First-principles data

rhombohedral MnCl$_3$ in R3 | r2SCAN+rVV10 | net magnetic moment μ 0.00 μ_B/atom
triclinic CaZn(SeCN)$_4$ in P1, wavelength: 1064 | crystal optics for second-harmonic generation (r2SCAN's bands, shifted to HSE06's gap) | walk-off angle along the optimal phase-matching direction at 1064 nm 7.5 ° | Δn at 1064 nm 0.271 | shortest phase-matching SHG output wavelength 311 nm
cubic NaTlCl$_2$ in Fd-3m | r2SCAN+rVV10 | frequency of the lowest-lying optical mode 32 cm⁻¹ | lowest polar phonon frequency 70 cm⁻¹ | width of the negative-permittivity region between 30 and 330 cm⁻¹ 85 cm⁻¹
A15 V3Si in Pm-3n | DFT (r2SCAN) (remark: the magnetic order is undecided) | highest magnetic moment on any atom 0.18 μ_B | saturation magnetization 0.17 T | modulus of the electron spin polarization P(E$_F$) 32 % | lowest energy among non-FM spin configurations, referenced to FM 4 meV per magnetic atom